Computed values

Crystal & Space group & Case & Method & Result \\
\hline
SnGeSi₂ & Pna2₁, No. 33 & - & DFT-HSE06 & calculated band gap 0.90 eV \\
BaPbV2O7 & P21 & - & DFT-HSE06 & calculated least direct gap 4.13 eV \\
Li₃Ti₈Co₃Ni₆Sn₈ & R3m, No. 160 & - & r²SCAN+rVV10 & magnetic moment 0.00 μB/atom \\
AgMg₂AlTe₄(001) & I4̄2m, No. 121 & - & DFT-r2SCAN & surface energy 0.44 J/m2 \\
HgGa₂Si₆Se₂ & P3̄m1, No. 164 & - & DFT-HSE06 & complexity factor of the electrons in HSE06 2.9; electron mass in HSE06, in the lightest direction 0.70 mₑ; electron mass in HSE06, in the heaviest direction 2.53 mₑ; least vertical distance from the electrons' band to the next, near its edge, in HSE06 0.02 eV; assured complexity factor of the electrons in HSE06 2.9; assured density-of-states mass of the electrons in HSE06 1.89 mₑ \\
rock-salt ScSe & - & - & isotropic Eliashberg theory in PBEsol & superconducting temperature by isotropic Eliashberg theory 7.2 K \\
Zn10PbSn & I41/amd & (110) surface & DFT-r2SCAN & work function 4.05 eV \\
ZnWN₂ & P3m1, No. 156 & - & DFT-HSE06 & volume 10.5 Å³/atom \\